- TeSe [P4/mmm], [110] axis strained uniaxially by -0.75%: GGA-PBEsol (remark: without LO-TO splitting) highest optical phonon frequency at Γ 152 1/cm
- Ca2SnO4 [Pbam], -1.5% uniaxial deformation along [001], cell otherwise fixed: PET-MAD-S 1.6+D3(BJ) (machine-learned potential) (remark: without LO-TO splitting) highest optical phonon frequency at Γ 619 1/cm
- Fe2Co4InPb [R-3m]: SevenNet-0 (machine-learned potential) (remark: without LO-TO splitting) highest optical phonon frequency at Γ 207 1/cm
- Al4TeSeS2 [P3m1], at 6 GPa: rVV10 (remark: without LO-TO splitting) highest optical phonon frequency at Γ 485 1/cm
- Ge2CO2, two-dimensional structure, -1.5% equibiaxial in-plane strain: PET-MAD-S 1.6 (machine-learned potential) (remark: without LO-TO splitting) highest optical phonon frequency at Γ 866 1/cm
- La2ScGaO6 [P4/mmm]: MACE-MPA-0 (machine-learned potential) (remark: without LO-TO splitting) highest optical phonon frequency at Γ 711 1/cm
- Cd4Zn2S5Te [P3m1], P = 0.5 GPa: GGA-PBE (remark: without LO-TO splitting) highest optical phonon frequency at Γ 314 1/cm
- Zn6HgTe7 [R3m]: Stillinger-Weber (force field) (remark: without LO-TO splitting) highest optical phonon frequency at Γ 277 1/cm